{"formula": "Ni₄TaTi", "sg": "P4/mmm", "xc": "r²SCAN", "colour CIELAB (L*)": 77, "colour CIELAB (a*)": 0.00, "colour CIELAB (b*)": -9, "colour CIELAB (C*)": 9}
{"formula": "Y₆TeSe₅", "sg": "C2/m", "xc": "r2SCAN+rVV10", "colour CIELAB (L*)": 76, "colour CIELAB (a*)": 4, "colour CIELAB (b*)": 41, "colour CIELAB (C*)": 41}